Computed values

CCSD(T)//ωB97X-D3(BJ) predicts that the gas-phase dissociative ionization e⁻ + GeH3(iBu) → GeH3 + iBu⁺ (rearranged) + 2 e⁻ (remark: not checked against measurements) has an Eth (thermochemical, 0 K) of 9.83 eV.